First-principles data

| Compound | Case | Method | Remark | Result |
|---|---|---|---|---|
| PH3 adsorbed on amorphous SiO2 with 4.1 OH per nm² | coverage 0.69 per nm², intact | RPA@PBEsol//r2SCAN+rVV10 | not checked against measurements; one small patch, and a learned potential made the glass; the surface is metastable, as it has a lower form | adsorption energy (negative if bound) -0.36 eV |
| InGaZnO4 quenched into the amorphous state at 270 K ps⁻¹ | O atom (bonded to 3 In; 2.79 Å from the defect) at an O vacancy holding two H (charge +2; as one H on metal and a hydroxyl; the missing O was bonded to 2 In, 1 Ga and 1 Zn; nearest metals Ga at 1.7 Å, Zn at 2.2 Å, In at 2.3 Å, In at 2.3 Å and In at 3.7 Å) | HSE06 on r2SCAN geometries | such values missed their lab check; a learned potential made the glass | quadrupole coupling C_Q of ¹⁷O -4.31 MHz |